DFT-r2SCAN predicts that Tl2ThOF4 in Amm2, no. 38 has a formation energy of -3.0 eV/atom.